Within DD-r²SCANH, CaO2 in Pa-3, no. 205 is found to have a DD-r²SCANH direct–fundamental gap difference E_g,dir − E_g of 0.00 eV.
Within DD-r²SCANH with spin-orbit coupling, NaI3O8 in P-4, no. 81 is found to have a DD-r²SCANH direct–fundamental gap difference E_g,dir − E_g of 0.04 eV.